Computed values

Compound  Case  Functional  Remark  Result
native cobalt oxide, modelled as wurtzite CoO(0001) with 5.7 bridging OH/nm²  reaction O-H* + Hf(OiPr)4 → O-Hf(OiPr)3* + iPrOH (Hf(OiPr)4 = tetraisopropoxohafnium), lateral cell area 1.40 nm², under 10 Pa of gas  transition-state theory on rev-vdW-DF2//r2SCAN+rVV10  this method missed its lab check on sticking probabilities; includes a rearrangement of the surface; this method nearly closes the oxide's gap  Arrhenius parameter Ea for the rate constant from the adsorbed state at 250 °C 0.34 eV; log10 of the forward rate constant from the adsorbed state (s⁻¹) at 250 °C 9.8
hydroxylated monoclinic ZrO2(-111), with 4.5 bridging OH per nm²  reaction O-H* + Hf(NMe2)4 → O-Hf(NMe2)3* + HNMe2 (Hf(NMe2)4 = tetrakis(dimethylamido)hafnium) at a full inhibitor layer of (dimethylamino)trimethylsilane (bound by SiMe3(NMe2) + H* → SiC3H9* + C2H7N; 3.0 per nm²), less one molecule per cell,, 1.33 nm² cell, gas at 10 Pa  transition-state theory on ωB97M-V//r2SCAN+rVV10  not checked against measurements; with estimated vibrations  Arrhenius parameter Ea for the rate constant from the adsorbed state at 250 °C 0.55 eV; log10 of the forward rate constant from the adsorbed state (s⁻¹) at 250 °C 7.8; log10 of the backward rate constant (s⁻¹) at 250 °C 7.8; log10 of the reaction probability per surface collision at 250 °C -5.5
bare W(110)  reaction HfCp2Cl2 → Hf(C5H5)2Cl* + Cl* (HfCp2Cl2 = dichlorobis(cyclopentadienyl)hafnium) at a full inhibitor layer of acetylacetone (enol) (bound by Hacac → C5H7O2* + ½ H2; 2.7 per nm²), 1.48 nm² cell, gas at 10 Pa  transition-state theory on rev-vdW-DF2//r2SCAN+rVV10  not checked against measurements; other bonds change too; the inhibitors move aside, over an unknown barrier; with estimated vibrations  Arrhenius parameter Ea for the rate constant from the adsorbed state at 250 °C 0.55 eV; log10 of the forward rate constant from the adsorbed state (s⁻¹) at 250 °C 6.7; log10(forward TOF / s⁻¹) at 250 °C, without the back reaction -3.6
Si(100)-(2×1), with one Cl on each dimer atom  reaction Cl* + SiH4 → H* + SiH3Cl, 1.18 nm² cell, gas at 10 Pa  transition-state theory on r2SCAN+rVV10  this method missed its lab check on sticking probabilities  Arrhenius parameter Ea for the rate constant from the adsorbed state at 250 °C 1.55 eV; log10 of the prefactor of the reaction from the adsorbed state in s⁻¹ at 250 °C 10.5; log10 of the forward rate constant from the adsorbed state (s⁻¹) at 250 °C -4.5; log10 of the backward rate constant (s⁻¹) at 250 °C -0.5; log10 of the reaction probability per surface collision at 250 °C -17.3
disordered RuO2 layer on Ru(0001), with 3.8 OH per nm² (a model of ruthenium's native oxide)  reaction O-H* + HfCl4 → O-HfCl3* + HCl at a full inhibitor layer of acetylacetone (enol) (bound by Hacac + OH* → C5H7O2* + H2O; 2.5 per nm²), less one molecule per cell,, 1.57 nm² cell, gas at 10 Pa  transition-state theory on r2SCAN+rVV10  not checked against measurements; an unconfirmed saddle; one patch of a glass that a learned potential made; with estimated vibrations  Arrhenius parameter Ea for the rate constant from the adsorbed state at 250 °C 0.28 eV; log10 of the prefactor of the reaction from the adsorbed state in s⁻¹ at 250 °C 13.1; log10 of the forward rate constant from the adsorbed state (s⁻¹) at 250 °C 10.4; log10 of the reaction probability per surface collision at 250 °C 0.0
amorphous HfO₂ film surface with an areal OH density of 6.7/nm²  reaction O-[C6H11]* + Hf(NMe2)4 → O-Hf(NMe2)3* + [C6H11]NMe2 (Hf(NMe2)4 = tetrakis(dimethylamido)hafnium) at a full inhibitor layer of 3-hexyne (bound by hexyne + H* → C6H11*; 2.5 per nm²), lateral cell area 1.19 nm², under 10 Pa of gas  transition-state theory on r2SCAN+rVV10  not checked against measurements; an unconfirmed saddle; one patch of a glass that a learned potential made; with estimated vibrations  Arrhenius parameter Ea for the rate constant from the adsorbed state at 250 °C 1.42 eV; log10 of the prefactor of the reaction from the adsorbed state in s⁻¹ at 250 °C 9.0; log10 of the forward rate constant from the adsorbed state (s⁻¹) at 250 °C -4.7; log10 of the backward rate constant (s⁻¹) at 250 °C -0.3; log10 of the reaction probability per surface collision at 250 °C -17.4
NH₂/NH-terminated amorphous Si₃N₄ (4.3 NH₂/nm², 4.3 NH/nm²)  reaction N-H* + Hf(NEtMe)4 → N-Hf(NEtMe)3* + HNEtMe (Hf(NEtMe)4 = tetrakis(ethylmethylamido)hafnium) at a full inhibitor layer of acetic acid (bound by AcOH + NH2* → C2H3O2* + NH3; 4.3 per nm²), less one molecule per cell,, lateral cell area 1.16 nm², under 10 Pa of gas  transition-state theory on HSE06-D3(BJ)//r2SCAN+rVV10  not checked against measurements; crowded by its periodic images; its edge-sharing tetrahedra may be unusually reactive; one patch of a glass that a learned potential made; the slab has a lower form; with estimated vibrations  Arrhenius parameter Ea for the rate constant from the adsorbed state at 250 °C 1.38 eV; log10 of the forward rate constant from the adsorbed state (s⁻¹) at 250 °C -0.2
amorphous Al₂O₃ film surface with an areal OH density of 7.2/nm²  reaction O-H* + Mo(NMe2)4 → O-Mo(NMe2)3* + HNMe2 (Mo(NMe2)4 = tetrakis(dimethylamido)molybdenum) at a full inhibitor layer of acetylacetone (enol) (bound by Hacac + OH* → C5H7O2* + H2O; 3.6 per nm²), lateral cell area 1.11 nm², under 10 Pa of gas  transition-state theory on r2SCAN+rVV10  not checked against measurements; a surface atom is drawn up, over an unknown barrier; an unconfirmed saddle; one patch of a glass that a learned potential made; the slab has a lower form; with estimated vibrations  Arrhenius parameter Ea for the rate constant from the adsorbed state at 250 °C 3.09 eV; log10 of the prefactor of the reaction from the adsorbed state in s⁻¹ at 250 °C 9.4; log10 of the forward rate constant from the adsorbed state (s⁻¹) at 250 °C -20.4; log10 of the backward rate constant (s⁻¹) at 250 °C 2.4; log10 of the reaction probability per surface collision at 250 °C -34.0